First-principles data

1. clean (-111)-oriented monoclinic ZrO2 surface, C atom (bonded to 2 H and 2 C; one of 2 alike) of intact adsorbed BuSH, surface coverage 0.75 nm⁻²: r²SCAN ΔSCF on r²SCAN+rVV10 geometries (remark: not checked against measurements; at best metastable, as a reacted form is lower) core-level C 1s binding-energy shift (relative to C bonded to 2 H and 2 C in gaseous BuSH, the lower in binding energy of 2 such) -0.80 eV, initial-state part of the C 1s shift (relative to C bonded to 2 H and 2 C in gaseous BuSH, the lower in binding energy of 2 such) 0.22 eV, final-state (screening) part of the C 1s shift (relative to C bonded to 2 H and 2 C in gaseous BuSH, the lower in binding energy of 2 such) -1.02 eV
2. hydroxylated monoclinic HfO2(-111), with 2.3 terminal OH and 2.3 bridging OH per nm², C atom (in C2H6Al; bonded to 3 H and Al) of the adsorbed product of the step O-H* + AlMe3 → O-AlMe2* + CH4, coverage 0.76 per nm²: r²SCAN ΔSCF on r²SCAN+rVV10 geometries (remark: not checked against measurements; the product may have lower forms) C 1s core-level shift with respect to C bound to 3 H and Al in gaseous TMA -1.10 eV, initial-state C 1s binding-energy shift vs. C bound to 3 H and Al in gas-phase trimethylaluminum -0.21 eV, final-state relaxation contribution to the C 1s BE shift with respect to the C atom bonded to 3 H and Al in the gas-phase trimethylaluminium molecule -0.89 eV
3. bare AlN(10-10), C atom (bonded to H and 2 C, and to Al of the surface; C-C 1.41 to 1.48 Å, C-surface Al 2.14 Å) of adsorbed Pt(MeCp)Me3 (with a ligand detached from its metal), coverage 1.08 per nm²: PBEsol ΔSCF on r²SCAN+rVV10 geometries (remark: not checked against measurements; partly dissociated, with a bond stretched by over 18%) core-level C 1s binding-energy shift (relative to C bonded to H, 2 C and Pt in gaseous Pt(MeCp)Me3, 1.41, 1.43 and 2.33 Å from its heavy neighbours) -1.15 eV
4. amorphous SiO2 with a surface OH density of 4.1 nm⁻², C atom (in a molecule with no bond to the surface; bonded to 3 H and Si; one of 3 alike) of intact adsorbed SiMe3(OH), surface coverage 0.69 nm⁻²: PBEsol ΔSCF on r²SCAN+rVV10 geometries (remark: not checked against measurements; one small patch, and a learned potential made the glass; the surface is metastable, as it has a lower form) core-level C 1s binding-energy shift (relative to C bonded to 3 H and Si in gaseous SiMe3(OH)) -0.48 eV
5. non-passivated (11-20) surface of 4H-SiC, C atom (in C5H7O2; bonded to 3 H and C; one of 2 alike) of reacted acetylacetone (enol) (split into C5H7O2 (on C and Si) and H (on C)), surface coverage 0.93 nm⁻²: HSE06 ΔSCF on r²SCAN+rVV10 geometries (remark: not checked against measurements; other products may be lower) carbon 1s core-level shift relative to C bonded to 3 H and C in acetylacetone vapour, averaged over 2 such atoms -1.15 eV
6. bare amorphous Al2O3, C atom (in C5H7O2; bonded to 3 H and C; one of 2 alike) of reacted acetylacetone (enol) (split into C5H7O2 (on Al) and H (on O)), coverage 0.90 per nm²: PBEsol ΔSCF on r²SCAN+rVV10 geometries (remark: not checked against measurements; one small patch, and a learned potential made the glass; other products may be lower) carbon 1s core-level shift relative to C bonded to 3 H and C in acetylacetone vapour, averaged over 2 such atoms 0.12 eV
7. SiO2/4H-SiC(11-20), C atom (bonded to 1 C at 1.53 Å and 3 Si at 1.94 to 1.99 Å; 1.7 Å from the defect's centre; 5.4 Å into the 4H-SiC from the interface) at a Si vacancy (charge +2; 5.3 Å into the 4H-SiC from the interface) in a stack: PBEsol ΔSCF on HSE06 geometries (remark: atoms' shifts narrowly missed their lab check; one small model of the interface; atoms move off their sites) C 1s BE shift (reference: mean peak position inside defect-free 4H-SiC) 1.56 eV, initial-state component of the C 1s binding-energy shift, referenced to the average peak position inside pristine 4H-SiC 1.76 eV, screening contribution to the C 1s binding-energy shift, referenced to the average peak position inside the 4H-SiC without the defect -0.20 eV
8. clean Ir(111), C atom (in C2H5; bonded to 2 H and C, and to Ir of the surface; one of 2 alike) of reacted GaEt3 (split into C2H5Ga (on Ir) and 2 × C2H5 (on Ir)), surface coverage 0.98 nm⁻²: RPBE ΔSCF on r²SCAN+rVV10 geometries (remark: not checked against measurements; other products may be lower) core-level C 1s binding-energy shift (relative to C bonded to 2 H, C and Ga in gaseous GaEt3, after adding the adsorbate-free surface's work function) -1.04 eV
9. bare MgO(100), C atom (in a molecule with no bond to the surface; bonded to 2 H and 2 C; one of 2 alike) of intact adsorbed Ru(EtCp)2, coverage 0.71 per nm²: PBEsol ΔSCF on r²SCAN+rVV10 geometries (remark: not checked against measurements) core-level C 1s binding-energy shift (relative to C bonded to 2 H and 2 C in gaseous Ru(EtCp)2) -0.62 eV
10. hydroxylated wurtzite ZnO(0001) surface with 5.6 OH per nm² in bridge sites, C atom (bonded to 3 H and N; C-N 1.47 Å; one of 2 alike) of intact adsorbed HfCp(NMe2)3, surface coverage 0.92 nm⁻²: PBEsol ΔSCF on r²SCAN+rVV10 geometries (remark: not checked against measurements; the slab has an unscreened polarization field; partly dissociated, with a bond stretched by over 18%; a bond of the surface opens) shift in C 1s core-electron binding energy (CEBE) from C coordinated to 3 H and one N in an isolated HfCp(NMe2)3 molecule -2.50 eV
11. a-Si3N4 with 4.3 NH2/nm² and 4.3 NH/nm², C atom (in C11H20O2; bonded to 3 H and C; one of 6 alike) of reacted 2,2,6,6-tetramethyl-3,5-heptanedione (enol) (inserted into a surface Si-N bond), surface coverage 0.43 nm⁻²: HSE06 ΔSCF on r²SCAN+rVV10 geometries (remark: not checked against measurements; one small patch, and a learned potential made the glass; the surface is metastable, as it has a lower form; other products may be lower) core-level C 1s binding-energy shift (relative to C bonded to 3 H and C in gaseous Hthd, a mean over 6 such atoms) -1.77 eV
12. clean Ru(0001), C atom (bonded to O and Co) of intact adsorbed Co(CO)3(NO), surface coverage 0.99 nm⁻²: PBEsol ΔSCF on r²SCAN+rVV10 geometries (remark: not checked against measurements; partly dissociated, with a bond stretched by over 18%) C 1s CLS with the bare substrate's work function added, vs. gaseous Co(CO)3(NO) (C site bonded to O and Co) -2.81 eV